Simulation summary

Compound & Symmetry & Method & Result \\
\hline
monoclinic Bi$_{2}$S$_{3}$Sb$_{2}$Te$_{3}$ & Cm & PBE0@PBE & calculated band gap 1.3 eV \\
TlBi & F-43m & DFT (PBE) & density of states within about 0.2 eV of the Fermi level 0.280 states/eV per atom; mean Fermi velocity 6.728 10⁵ m/s \\